Simulation summary

CaMg3(CO3)4 [R32] | r2SCAN shifted to the HSE06 gap | optical absorption edge at 1 μm⁻¹ (direct transitions only): 7.26 eV | calculated onset–gap separation (E$_{onset}$ − E$_{gap}$): 0.23 eV | optical absorption edge at 10 μm⁻¹ (direct transitions only): 8.18 eV | direct-transition absorption coefficient α(589 nm): 0.00 per μm | ideal PCE at 0.5 μm absorber thickness (direct transitions only): 0.0 %
potassium sodium indium iodide K$_2$NaInI$_4$ [P2/m, #10] | r2SCAN+rVV10 shifted to the HSE06 gap | optical absorption edge at 1 μm⁻¹ (direct transitions only): 3.55 eV | calculated onset–gap separation (E$_{onset}$ − E$_{gap}$): 0.15 eV | optical absorption edge at 10 μm⁻¹ (direct transitions only): 3.94 eV | direct-transition absorption coefficient α(589 nm): 0.00 per μm | ideal PCE at 0.5 μm absorber thickness (direct transitions only): 1.0 %
Li3RhH6 [Pnma] | r2SCAN shifted to the HSE06 gap | optical absorption edge at 1 μm⁻¹ (direct transitions only): 3.96 eV | calculated onset–gap separation (E$_{onset}$ − E$_{gap}$): 0.45 eV | optical absorption edge at 10 μm⁻¹ (direct transitions only): 4.62 eV | direct-transition absorption coefficient α(589 nm): 0.00 per μm | ideal PCE at 0.5 μm absorber thickness (direct transitions only): 0.0 %
chalcomenite (CuSeO$_3$·2H$_2$O) | r2SCAN shifted to the HSE06 gap | optical absorption edge at 1 μm⁻¹ (direct transitions only): 4.17 eV | calculated onset–gap separation (E$_{onset}$ − E$_{gap}$): 0.02 eV | optical absorption edge at 10 μm⁻¹ (direct transitions only): 4.35 eV | direct-transition absorption coefficient α(589 nm): 0.00 per μm | ideal PCE at 0.5 μm absorber thickness (direct transitions only): 0.0 %
scandium chromium oxide Sc$_2$Cr$_2$O$_7$ [C2/m, #12] | r2SCAN+U shifted to the HSE06 gap | optical absorption edge at 1 μm⁻¹ (direct transitions only): 3.47 eV | calculated onset–gap separation (E$_{onset}$ − E$_{gap}$): 0.03 eV | optical absorption edge at 10 μm⁻¹ (direct transitions only): 3.56 eV | direct-transition absorption coefficient α(589 nm): 0.00 per μm | ideal PCE at 0.5 μm absorber thickness (direct transitions only): 1.4 %
PbBeSiO$_4$ [Cm, #8] | r2SCAN shifted to the HSE06 gap | optical absorption edge at 1 μm⁻¹ (direct transitions only): 5.51 eV | calculated onset–gap separation (E$_{onset}$ − E$_{gap}$): 0.22 eV | optical absorption edge at 10 μm⁻¹ (direct transitions only): 5.72 eV | direct-transition absorption coefficient α(589 nm): 0.00 per μm | ideal PCE at 0.5 μm absorber thickness (direct transitions only): 0.0 %
sodium lutetium chloride NaLuCl$_4$ [Pbcn, #60] | r2SCAN+rVV10 shifted to the HSE06 gap | optical absorption edge at 1 μm⁻¹ (direct transitions only): 6.55 eV | calculated onset–gap separation (E$_{onset}$ − E$_{gap}$): 0.10 eV | optical absorption edge at 10 μm⁻¹ (direct transitions only): 6.74 eV | direct-transition absorption coefficient α(589 nm): 0.00 per μm | ideal PCE at 0.5 μm absorber thickness (direct transitions only): 0.0 %
LiSrLa$_3$FeO$_8$ [Amm2, #38] | r2SCAN+U shifted to the HSE06 gap | optical absorption edge at 1 μm⁻¹ (direct transitions only): 3.29 eV | calculated onset–gap separation (E$_{onset}$ − E$_{gap}$): 0.11 eV | optical absorption edge at 10 μm⁻¹ (direct transitions only): 3.71 eV | direct-transition absorption coefficient α(589 nm): 0.00 per μm | ideal PCE at 0.5 μm absorber thickness (direct transitions only): 1.8 %
NaPbIF$_2$ [Cmcm, #63] | r2SCAN shifted to the HSE06 gap | optical absorption edge at 1 μm⁻¹ (direct transitions only): 4.33 eV | calculated onset–gap separation (E$_{onset}$ − E$_{gap}$): 0.63 eV | optical absorption edge at 10 μm⁻¹ (direct transitions only): 4.60 eV | direct-transition absorption coefficient α(589 nm): 0.00 per μm | ideal PCE at 0.5 μm absorber thickness (direct transitions only): 0.0 %
NaLi2BiBr6 [R3] | r2SCAN+rVV10 shifted to the HSE06 gap | optical absorption edge at 1 μm⁻¹ (direct transitions only): 4.37 eV | calculated onset–gap separation (E$_{onset}$ − E$_{gap}$): 0.23 eV | optical absorption edge at 10 μm⁻¹ (direct transitions only): 4.39 eV | direct-transition absorption coefficient α(589 nm): 0.00 per μm | ideal PCE at 0.5 μm absorber thickness (direct transitions only): 0.0 %
Ba2(OH)2ICl [P3m1] | r2SCAN shifted to the HSE06 gap | optical absorption edge at 1 μm⁻¹ (direct transitions only): 5.56 eV | calculated onset–gap separation (E$_{onset}$ − E$_{gap}$): 0.86 eV | optical absorption edge at 10 μm⁻¹ (direct transitions only): 5.71 eV | direct-transition absorption coefficient α(589 nm): 0.00 per μm | ideal PCE at 0.5 μm absorber thickness (direct transitions only): 0.0 %
calcium oxyapatite (Ca$_{10}$O(PO$_4$)$_6$) | r2SCAN shifted to the HSE06 gap | optical absorption edge at 1 μm⁻¹ (direct transitions only): 4.47 eV | calculated onset–gap separation (E$_{onset}$ − E$_{gap}$): 0.04 eV | optical absorption edge at 10 μm⁻¹ (direct transitions only): 7.92 eV | direct-transition absorption coefficient α(589 nm): 0.00 per μm | ideal PCE at 0.5 μm absorber thickness (direct transitions only): 0.0 %
Bi$_2$O$_2$(SO$_4$) [C2/c, #15] | r2SCAN shifted to the HSE06 gap | optical absorption edge at 1 μm⁻¹ (direct transitions only): 4.45 eV | calculated onset–gap separation (E$_{onset}$ − E$_{gap}$): 0.41 eV | optical absorption edge at 10 μm⁻¹ (direct transitions only): 4.75 eV | direct-transition absorption coefficient α(589 nm): 0.00 per μm | ideal PCE at 0.5 μm absorber thickness (direct transitions only): 0.0 %
cesium rubidium strontium fluoride Cs$_2$RbSrF$_5$ [Immm, #71] | r2SCAN shifted to the HSE06 gap | optical absorption edge at 1 μm⁻¹ (direct transitions only): 7.26 eV | calculated onset–gap separation (E$_{onset}$ − E$_{gap}$): 0.12 eV | optical absorption edge at 10 μm⁻¹ (direct transitions only): 8.57 eV | direct-transition absorption coefficient α(589 nm): 0.00 per μm | ideal PCE at 0.5 μm absorber thickness (direct transitions only): 0.0 %
KTiHF$_6$ [P1, #1] | r2SCAN shifted to the HSE06 gap | optical absorption edge at 1 μm⁻¹ (direct transitions only): 7.15 eV | calculated onset–gap separation (E$_{onset}$ − E$_{gap}$): 0.01 eV | optical absorption edge at 10 μm⁻¹ (direct transitions only): 7.51 eV | direct-transition absorption coefficient α(589 nm): 0.00 per μm | ideal PCE at 0.5 μm absorber thickness (direct transitions only): 0.0 %
lanthanum bismuth chloride LaBiCl$_6$ [C2/m, #12] | r2SCAN shifted to the HSE06 gap+SOC | optical absorption edge at 1 μm⁻¹ (direct transitions only): 3.58 eV | calculated onset–gap separation (E$_{onset}$ − E$_{gap}$): 0.00 eV | optical absorption edge at 10 μm⁻¹ (direct transitions only): 3.71 eV | direct-transition absorption coefficient α(589 nm): 0.00 per μm | ideal PCE at 0.5 μm absorber thickness (direct transitions only): 1.0 %
barium thulium protactinium sulfide Ba$_2$TmPaS$_6$ [P2$_1$/c, #14] | r2SCAN+rVV10 shifted to the HSE06 gap (remark: 4f levels left out) | optical absorption edge at 1 μm⁻¹ (direct transitions only): 3.28 eV | calculated onset–gap separation (E$_{onset}$ − E$_{gap}$): 0.16 eV | optical absorption edge at 10 μm⁻¹ (direct transitions only): 3.40 eV | direct-transition absorption coefficient α(589 nm): 0.00 per μm | ideal PCE at 0.5 μm absorber thickness (direct transitions only): 2.4 %
platinum oxide PtO$_2$ [R$\bar{3}$m, #166] | r2SCAN+rVV10 shifted to the HSE06 gap | optical absorption edge at 1 μm⁻¹ (direct transitions only): 3.63 eV | calculated onset–gap separation (E$_{onset}$ − E$_{gap}$): 0.65 eV | optical absorption edge at 10 μm⁻¹ (direct transitions only): 3.93 eV | direct-transition absorption coefficient α(589 nm): 0.00 per μm | ideal PCE at 0.5 μm absorber thickness (direct transitions only): 0.6 %
KTmSiS4 [P21] | r2SCAN shifted to the HSE06 gap (remark: 4f levels left out) | optical absorption edge at 1 μm⁻¹ (direct transitions only): 4.21 eV | calculated onset–gap separation (E$_{onset}$ − E$_{gap}$): 0.25 eV | optical absorption edge at 10 μm⁻¹ (direct transitions only): 4.67 eV | direct-transition absorption coefficient α(589 nm): 0.00 per μm | ideal PCE at 0.5 μm absorber thickness (direct transitions only): 0.0 %
Sr(OH)F [Pmn2$_1$, #31] | r2SCAN shifted to the HSE06 gap | optical absorption edge at 1 μm⁻¹ (direct transitions only): 6.50 eV | calculated onset–gap separation (E$_{onset}$ − E$_{gap}$): 0.05 eV | optical absorption edge at 10 μm⁻¹ (direct transitions only): 8.31 eV | direct-transition absorption coefficient α(589 nm): 0.00 per μm | ideal PCE at 0.5 μm absorber thickness (direct transitions only): 0.0 %
NaLu(SeO$_4$)$_2$ [C2/m, #12] | r2SCAN shifted to the HSE06 gap | optical absorption edge at 1 μm⁻¹ (direct transitions only): 6.20 eV | calculated onset–gap separation (E$_{onset}$ − E$_{gap}$): 0.53 eV | optical absorption edge at 10 μm⁻¹ (direct transitions only): 6.75 eV | direct-transition absorption coefficient α(589 nm): 0.00 per μm | ideal PCE at 0.5 μm absorber thickness (direct transitions only): 0.0 %
MgNpO4 [Cmmm] | r2SCAN shifted to the HSE06 gap | optical absorption edge at 1 μm⁻¹ (direct transitions only): 4.05 eV | calculated onset–gap separation (E$_{onset}$ − E$_{gap}$): 0.91 eV | optical absorption edge at 10 μm⁻¹ (direct transitions only): 4.23 eV | direct-transition absorption coefficient α(589 nm): 0.00 per μm | ideal PCE at 0.5 μm absorber thickness (direct transitions only): 0.6 %
metascolecite (CaAl$_2$Si$_3$O$_{10}$·2H$_2$O) | r2SCAN shifted to the HSE06 gap | optical absorption edge at 1 μm⁻¹ (direct transitions only): 7.66 eV | calculated onset–gap separation (E$_{onset}$ − E$_{gap}$): 0.88 eV | optical absorption edge at 10 μm⁻¹ (direct transitions only): 8.46 eV | direct-transition absorption coefficient α(589 nm): 0.00 per μm | ideal PCE at 0.5 μm absorber thickness (direct transitions only): 0.0 %
C$_6$H$_{12}$Cl$_2$GeSe$_2$ [Cmc2$_1$, #36] | r2SCAN+rVV10 shifted to the HSE06 gap | optical absorption edge at 1 μm⁻¹ (direct transitions only): 3.38 eV | calculated onset–gap separation (E$_{onset}$ − E$_{gap}$): 0.10 eV | optical absorption edge at 10 μm⁻¹ (direct transitions only): 3.43 eV | direct-transition absorption coefficient α(589 nm): 0.00 per μm | ideal PCE at 0.5 μm absorber thickness (direct transitions only): 1.8 %
dysprosium iodide DyI$_3$ [C2/m, #12] | r2SCAN+rVV10 shifted to the HSE06 gap (remark: 4f levels left out) | optical absorption edge at 1 μm⁻¹ (direct transitions only): 3.96 eV | calculated onset–gap separation (E$_{onset}$ − E$_{gap}$): 0.43 eV | optical absorption edge at 10 μm⁻¹ (direct transitions only): 4.14 eV | direct-transition absorption coefficient α(589 nm): 0.00 per μm | ideal PCE at 0.5 μm absorber thickness (direct transitions only): 0.1 %
Na$_2$ZnGeO$_4$ [Pc, #7] | r2SCAN shifted to the HSE06 gap | optical absorption edge at 1 μm⁻¹ (direct transitions only): 4.64 eV | calculated onset–gap separation (E$_{onset}$ − E$_{gap}$): 0.08 eV | optical absorption edge at 10 μm⁻¹ (direct transitions only): 5.15 eV | direct-transition absorption coefficient α(589 nm): 0.00 per μm | ideal PCE at 0.5 μm absorber thickness (direct transitions only): 0.0 %
CsCrGe$_2$Cl$_8$ [P$\bar{3}$, #147] | r2SCAN+U+rVV10 shifted to the HSE06 gap | optical absorption edge at 1 μm⁻¹ (direct transitions only): 3.27 eV | calculated onset–gap separation (E$_{onset}$ − E$_{gap}$): 0.16 eV | optical absorption edge at 10 μm⁻¹ (direct transitions only): 4.31 eV | direct-transition absorption coefficient α(589 nm): 0.00 per μm | ideal PCE at 0.5 μm absorber thickness (direct transitions only): 1.8 %
C$_{12}$H$_{16}$CoN$_2$O$_8$ [Imm2, #44] | r2SCAN+rVV10 shifted to the HSE06 gap | optical absorption edge at 1 μm⁻¹ (direct transitions only): 3.51 eV | calculated onset–gap separation (E$_{onset}$ − E$_{gap}$): 0.02 eV | optical absorption edge at 10 μm⁻¹ (direct transitions only): 3.52 eV | direct-transition absorption coefficient α(589 nm): 0.00 per μm | ideal PCE at 0.5 μm absorber thickness (direct transitions only): 0.8 %
CuOF2 [C2/m] | r2SCAN+rVV10 shifted to the HSE06 gap | optical absorption edge at 1 μm⁻¹ (direct transitions only): 3.82 eV | calculated onset–gap separation (E$_{onset}$ − E$_{gap}$): 0.02 eV | optical absorption edge at 10 μm⁻¹ (direct transitions only): 5.69 eV | direct-transition absorption coefficient α(589 nm): 0.00 per μm | ideal PCE at 0.5 μm absorber thickness (direct transitions only): 0.2 %
K$_2$NaCa$_2$TiSi$_7$O$_{19}$(OH) [P$\bar{1}$, #2] | r2SCAN shifted to the HSE06 gap | optical absorption edge at 1 μm⁻¹ (direct transitions only): 5.36 eV | calculated onset–gap separation (E$_{onset}$ − E$_{gap}$): 0.00 eV | optical absorption edge at 10 μm⁻¹ (direct transitions only): 5.39 eV | direct-transition absorption coefficient α(589 nm): 0.00 per μm | ideal PCE at 0.5 μm absorber thickness (direct transitions only): 0.0 %
C$_{11}$H$_{11}$BrS$_3$Si [P$\bar{1}$, #2] | r2SCAN+rVV10 shifted to the HSE06 gap | optical absorption edge at 1 μm⁻¹ (direct transitions only): 4.28 eV | calculated onset–gap separation (E$_{onset}$ − E$_{gap}$): 0.37 eV | optical absorption edge at 10 μm⁻¹ (direct transitions only): 4.51 eV | direct-transition absorption coefficient α(589 nm): 0.00 per μm | ideal PCE at 0.5 μm absorber thickness (direct transitions only): 0.0 %
KV$_2$O$_4$(SeO$_3$) [Pnma, #62] | r2SCAN+U shifted to the HSE06 gap | optical absorption edge at 1 μm⁻¹ (direct transitions only): 3.45 eV | calculated onset–gap separation (E$_{onset}$ − E$_{gap}$): 0.02 eV | optical absorption edge at 10 μm⁻¹ (direct transitions only): 3.64 eV | direct-transition absorption coefficient α(589 nm): 0.00 per μm | ideal PCE at 0.5 μm absorber thickness (direct transitions only): 1.5 %